Simulation summary

TM gives Ru3Ir (Immm, #71) (keeping the Fe3Ir lattice) a density of states within about 0.2 eV of the Fermi level of 1.621 states/eV per atom and a mean Fermi velocity of 3.409 10⁵ m/s. revPBE0 predicts that Xe (Im-3m, #229) has a calculated smallest direct gap of 8.353 eV. As measured, Xe (solid, Fm-3m) has a band gap of 9.3 eV (55 K). PBEsol predicts that K2AuCuSe2 (C2/m, #12) (ε_biax = +1.5% in the (010) plane) has a volume of 31 Å³/atom. HSE03 predicts that Ag8In3Sn (R3m, #160) has a volume of 21 Å³/atom. r²SCAN gives Tl5Sn3 (P4/mmm, #123) a density of 9.689 g/cm³, a mean distance to the nearest neighbour of 3.328 Å, a lattice constant a of 3.328 Å, a lattice constant c of 21.33 Å and a mean distance from the Tl site to its 12 nearest neighbours of 3.507 Å. PBEsol gives NaSbV4O12 (P-1, #2) (remark: doubtful) a hole mass (harmonic mean over directions) of 4.150 m_e. CHGNet 0.3.0 (machine-learned potential) gives W2MoCo2Ni7 (C2/m) (-3% biaxial strain in the (010) plane) an energy relative to the unstrained cell of 19.98 meV/atom and a mean in-plane stress, positive in tension of -9.386 GPa. PET-OMat-S (machine-learned potential) predicts that ordered Mo0.125W0.875 (P4/mmm, #123) has a volume of 16 Å³/atom.